DFT results

- amorphous Al₂O₃ surface with OH at an areal density of 7.2 nm⁻², Br atom (bonded to Hf; one of 3 alike) of intact adsorbed HfBr4, coverage 0.90 per nm²: HSE06 ΔSCF on r2SCAN+rVV10 geometries (remark: its lab check passed, but had no case like this; one small patch, and a learned potential made the glass; the surface is metastable, as it has a lower form; a bond of the surface opens) core-level Br 3d5/2 binding energy (from the vacuum level of the adsorbate-free surface, calibrated to one measured line) 73.17 eV
- OH-terminated m-HfO₂(1̄11) (terminal OH: 2.3 nm⁻², bridging OH: 2.3 nm⁻²), Br atom (in Br3Hf; bonded to Hf, and to Hf of the surface; one of 2 alike) of reacted HfBr4 (split into Br3Hf (on Hf and O) and Br (on Hf)), coverage 0.76 per nm²: PBEsol ΔSCF on r2SCAN+rVV10 geometries (remark: its lab check passed, but had no case like this; other products may be lower) core-level Br 3d5/2 binding energy (from the vacuum level of the adsorbate-free surface, calibrated to one measured line) 74.21 eV
- α-cristobalite SiO₂ (101) with silanol number αOH = 4.9 nm⁻² (single silanols), Br atom (in Br3Hf; bonded to Hf; accepting an H bond from O; one of 3 alike) of the adsorbed product of the step O-H* + HfBr4 → O-HfBr3* + HBr, coverage 0.61 per nm²: r2SCAN ΔSCF on r2SCAN+rVV10 geometries (remark: its lab check passed, but had no case like this; the product may have lower forms) core-level Br 3d5/2 binding energy (from the vacuum level of the adsorbate-free surface, calibrated to one measured line) 75.01 eV
- Mo(110), with half a layer of O in threefold hollows (2×1), Br atom (bonded to Hf, and to 2 Mo of the surface; one of 2 alike) of intact adsorbed HfBr4, coverage 0.89 per nm²: RPBE ΔSCF on r2SCAN+rVV10 geometries (remark: its lab check passed, but had no case like this; partly dissociated, with a bond stretched by over 18%) core-level Br 3d5/2 binding energy (from the Fermi level, calibrated to one measured line) 69.03 eV